Simulation summary

* one K adatom on free-standing monolayer 1H-MoS2 with a 21.8° pentagon/heptagon tilt grain boundary (S-S bonded), where the adatom comes to rest: r2SCAN+rVV10 (remark: the spin state depends on the k-mesh) μ_K (Hirshfeld) 0.00 μ_B, total spin moment M_tot 3 μ_B